Simulation summary

Formula; Space group; System; Functional; Remark; Result
a-Si₃N₄ surface bearing 4.3 NH₂ groups and 4.3 NH groups per nm²; -; WF6 adsorbed, in-plane cell area 1.16 nm², pressure of the gas 10 Pa; transition-state theory on r2SCAN+rVV10; "not checked against measurements; one patch of a glass that a learned potential made; the adsorbed molecule has a nearly broken bond; the slab has a lower form"; log10(equilibrium coverage) of the molecularly adsorbed species at 250 °C, as a fraction of sites and with reactions neglected -2.9
gaseous TaF3(OH); -; name: trifluoro(hydroxo)tantalum; CCSD(T)//ωB97X-D3(BJ); not checked against measurements; "vertical ionization energy 8.41 eV; adiabatic ionization potential 6.98 eV; vertical electron affinity (VEA) 0.87 eV; adiabatic electron affinity EA_ad 1.66 eV; vertical detachment energy of the anion 2.26 eV"
gas-phase reaction LaCp3(SMe2) → LaCp3 + Me2S; -; -; a collision-limit estimate on r2SCAN-D4//PBE0-D3(BJ); not checked against measurements; "log10 of the upper limit to the high-pressure-limit rate constant (s⁻¹) at 200 °C 10.7; log10 of the upper limit to the high-pressure-limit rate constant (s⁻¹) at 300 °C 12.0; log10 of the upper limit to the high-pressure-limit rate constant (s⁻¹) at 400 °C 12.9"
regular Al-O bond near the a-Al₂O₃/a-In₃GaZn₂O₈ interface; -; 2.8 Å into the amorphous Al2O3 from interface 2, total charge 0, reaction: among the atoms of Al-O + HF, a step that breaks O-Al, Al-O, Al-O and O-H and forms Al-O, Al-O and O-H; r2SCAN+rVV10; "one path at one site in one model; a more direct path may be much lower; an end point may not be fully relaxed; more than one step, with one saddle converged; not checked against measurements"; "ΔE‡ (forward) 0.55 eV; back-reaction barrier, Eb,rev 0.93 eV"
alpha-quartz silicon dioxide; P3₂21, #154; substitutional C impurity at the Si site, charge +1, spin 1/2, about C1 symmetry, nucleus: C with 3 O at 1.27 to 1.28 Å, part of the defect, 2.48 Å from the atom with the most spin; HSE06; -; "carbon-13 contact hyperfine coupling 0.09 MHz; dipolar part of the ¹³C hyperfine interaction, (A∥ − A_iso)/2 1.05 MHz; atomic spin population (Voronoi partitioning) -0.001 electrons"
the gas-phase dissociative ionization e⁻ + ZnMe(iPr) → Zn(iPr)⁺ + CH3 + 2 e⁻; -; -; ωB97M-V//ωB97X-D3(BJ); not checked against measurements; reaction threshold energy from thermochemistry at 0 K 9.80 eV
dissociation of adsorbed CHNH into CNH* and H* on Si-terminated C54 TiSi₂(111); -; -; harmonic transition-state theory on optB88-vdW//rev-vdW-DF2; the same calculation in rev-vdW-DF2 missed its lab check on barriers; "log₁₀ of the forward rate constant kf (s⁻¹) at 200 °C -0.6; log₁₀ of the forward rate constant kf (s⁻¹) at 300 °C 1.8; log₁₀ of the forward rate constant kf (s⁻¹) at 400 °C 3.6"
hydroxylated bixbyite Y₂O₃(111) with 3.1×10¹⁴ cm⁻² bridging OH groups; -; reaction OH* + aniline → NHPh* + H2O (surface group's replacement), 1.94 nm² surface cell; rev-vdW-DF2//r2SCAN+rVV10; not checked against measurements; "binding energy before reaction (negative if bound) -1.21 eV; E_rxn at the most stable site found (separated products vs. separated reactants) 0.31 eV"
cluster of 5 Mo atoms on the clean (100) surface of distorted cubic TaN; -; lowest-lying isomer found, unreacted with the support; r2SCAN+rVV10; "this method missed its lab check; rests on an intact structure that is metastable against reacting with the surface; the slab's magnetism may be an artefact; a soft, vacancy-free slab, unlike the real crystal"; "binding energy per atom relative to isolated adatoms (positive = bound) 1.43 eV; E/atom above the bulk metal 1.73 eV; cluster binding energy per atom with respect to atoms in vacuum (> 0 if bound) 4.26 eV; fragmentation energy into adsorbed clusters of 3 and 2 atoms 2.58 eV"
gaseous bis(bis(trimethylsilyl)amido)germanium (Ge(hmds)2); -; "N atom (bonded to 2 Si and Ge; one of 2 alike), isolated molecule"; r2SCAN on r2SCAN+rVV10 geometries; -; "ground-state partial charge on N from Bader analysis -2.07 e; Bader charge of N with the core hole (hole charge included) -1.61 e"
gas-phase dissociative electron attachment e⁻ + Me2SO → CH3S(O)CH2 + H⁻; -; parent molecule: dimethyl sulfoxide; r2SCAN-D4//ωB97X-D3(BJ); not checked against measurements; reaction threshold energy from thermochemistry at 0 K 3.40 eV
splitting of the NH adsorbate into hydrogen and nitrogen adatoms on the silicon-terminated (011) face of PtSi (unit-cell edges b < a < c); -; -; harmonic transition-state theory on optB88-vdW//rev-vdW-DF2; "the same calculation in rev-vdW-DF2 missed its lab check on barriers; the surface itself rearranges"; "log₁₀ of the forward rate constant kf (s⁻¹) at 200 °C -5.4; log₁₀ of the forward rate constant kf (s⁻¹) at 300 °C -2.2; log₁₀ of the forward rate constant kf (s⁻¹) at 400 °C 0.0; log10(k_rev/s⁻¹) at 300 °C, per site at unit coverages 2.5"
initially bare TiN(100) in which 8.4 N per nm² have been substituted by O; -; 0.71 nm² surface cell; r2SCAN+rVV10; from a provisional projection; "mean ICOHP per O–Ti bond, added O with 5 Ti neighbours -2.51 eV; mean ICOBI per O–Ti bond, added O with 5 Ti neighbours 0.34"
electron-impact fragmentation of RhF(NH₂) gas into the positive ion RhF⁺ and the negative ion NH₂⁻; -; -; ωB97M-V//ωB97X-D3(BJ); "not checked against measurements; a ground state's spin is unsure"; reaction threshold energy from thermochemistry at 0 K 11.18 eV
clean tungsten (110) surface; -; "reaction [C4H10O3P]H* + HfCp(NMe2)3 → [C4H10O3P]Hf(C5H5)(NMe2)2* + HNMe2 (HfCp(NMe2)3 = (cyclopentadienyl)tris(dimethylamido)hafnium) at a full inhibitor layer of butylphosphonic acid (bound by BuPO3H2 → PC4H10O3* + ½ H2; 5.4 per nm²), in-plane cell area 1.48 nm², pressure of the gas 10 Pa"; transition-state theory on optB88-vdW//r2SCAN+rVV10; "not checked against measurements; from a constrained structure, not a true saddle; the final products' energy is unknown; with estimated vibrations"; "log10 of the net rate per site in s⁻¹ at 150 °C, ignoring competing reactions -70.6; log10 of the net rate per site in s⁻¹ at 250 °C, ignoring competing reactions -58.5; log10 of the net rate per site in s⁻¹ at 350 °C, ignoring competing reactions -50.2"
Y-doped anatase TiO₂ with 1 Y on the Ti sublattice and 1 H at interstitial sites per 8 f.u.; -; lowest-energy configuration found, zero stress, space group P1, axes of the ideal anatase cell with a ≤ b; LDA; "the same calculation in r2SCAN+rVV10 missed its lab check; the cell is polar, so this may be a frozen ferroelectric's response"; "soft-mode frequency along the a axis 270 cm-1; soft-mode frequency (E ∥ b) 127 cm-1; soft-mode frequency along the c axis 358 cm-1; proportion of the ionic dielectric response along a arising from the soft phonon 0.28; soft-mode fraction of the ionic dielectric tensor component ε_ion,bb 0.22; soft-mode fraction of the ionic dielectric constant along c 0.22"
(2×1)-reconstructed Si(100) surface with each dimer atom capped by a single Cl; -; etch step (*Si)2(*SiCl)Si• + SF6(g) → (*Si)2(*SiCl)SiF + SF5(g) (the dangling bond taking F from SF6), 1.18 nm² surface cell; RPBE//r2SCAN+rVV10; "r2SCAN+rVV10 missed its lab check on barriers; semilocal DFT tends to lower or remove radicals' barriers"; "activation energy from the adsorbed state 0.31 eV; transition state energy ETS referenced to the free reactants 0.38 eV; activation energy of the reverse reaction starting from the adsorbed products 2.01 eV; overall energy barrier (largest increase from any state to a subsequent one, including desorption) 0.38 eV"
amorphous HfO2 with 6.7 OH per nm²; -; "reaction [C2H5O]* + Ru(EtCp)2 → EtCp* + [C2H5O]Ru(EtCp) (Ru(EtCp)2 = bis(ethylcyclopentadienyl)ruthenium) at a full inhibitor layer of ethanol (bound by EtOH + OH* → C2H5O* + H2O; 5.9 per nm²), 1.19 nm² cell, gas at 10 Pa"; transition-state theory on rev-vdW-DF2//r2SCAN+rVV10; "not checked against measurements; an inhibitor lifts off the surface, over an unknown barrier; from a constrained structure, not a true saddle; one patch of a glass that a learned potential made; with estimated vibrations"; "kB T² d ln k/dT for the reaction from the adsorbed state at 250 °C 4.75 eV; log10 of the rate constant from the adsorbed state in s⁻¹ at 250 °C -33.3; log10 of the reaction probability at 250 °C -45.7"
gas-phase reaction ZrCl2(OiPr)2 → ZrCl2(OiPr) + OiPr; -; -; ωB97M(2)//PBE0-D3(BJ); not checked against measurements; bond dissociation enthalpy, ΔH_298 493.9 kJ/mol
clean molybdenum (110) surface; -; "MoOF4 adsorbed on a full inhibitor layer of aniline (bound by aniline → C6H6N* + ½ H2; 2.6 per nm²), 1.54 nm² supercell"; transition-state theory on rev-vdW-DF2//r2SCAN+rVV10; "not checked against measurements; each molecule is taken to wait as the bound ion; its electronic state is in doubt; the adsorbed precursor is ionized, so this holds only at about one per cell; with estimated vibrations"; "Arrhenius E_des for intact molecular desorption at 400 °C 1.31 eV; decadic logarithm of the molecular desorption rate constant in s⁻¹ at 250 °C 3.3; decadic logarithm of the molecular desorption rate constant in s⁻¹ at 400 °C 6.1; decadic logarithm of the molecular desorption rate constant in s⁻¹ at 550 °C 7.9"
gaseous BH(NMe2); -; name: (dimethylamido)hydridoboron; ωB97M-V//ωB97X-D3(BJ); not checked against measurements; "vertical ionization energy 7.43 eV; adiabatic ionization potential 6.24 eV"
Ag-for-Ru substitution at the Σ5 (310)[001] symmetric tilt grain boundary in RuAl of CsCl type; -; on a Ru site at a distance of 3.2 Å from the grain boundary plane, 1 solute atom per 0.84 nm² of boundary; r2SCAN; not checked against measurements; bulk-to-segregation-site energy difference for the solute, substitutional in bulk RuAl as reference (negative = exothermic segregation) 0.25 eV
the gas-phase ion-pair formation e⁻ + CH2tBu → tBu⁺ + CH2⁻ + e⁻; -; parent molecule: neopentyl radical; CCSD(T)//ωB97X-D3(BJ); not checked against measurements; reaction threshold energy from thermochemistry at 0 K 10.23 eV
Ni(CO)₃ on Al/Ni-terminated NiAl(110) in the presence of preadsorbed Al(CH₃) (5.3 × 10¹⁴ cm⁻²); -; surface cell area 0.94 nm²; r2SCAN+rVV10//rev-vdW-DF2; the same calculation in rev-vdW-DF2 missed its lab check on clean surfaces; "formation energy taking Ni(s), CH₄(g), H₂O(g) and H₂(g) as the reference states 5.35 eV; change in adsorbate binding energy from the clean surface (positive = weakened, negative = strengthened) 0.19 eV"